Computed values

Formula, System, Theory, Remark, Nearest-neighbor Au-Ge distance (charge state -1) [Å]
Ge, interstitial Au atom, HSE06 hybrid DFT, the guest may have taken a host atom's site, 2.34